Computed values

compound  symmetry  lab value  method  remark  result
zinc-blende ZnS  F-43m  thermal conductivity = 26.6 W/(m K) (sphalerite, single crystal, 273 K)  PET-OMAD-S (machine-learned potential)  -  mean lattice thermal conductivity at 300 K 45.23 W/(m K); mean lattice thermal conductivity at 300 K with a single isotope of each element 52.27 W/(m K)
TiAl  P2/m  -  DFT-PBEsol  without LO-TO splitting  highest zone-center phonon frequency 351 cm⁻¹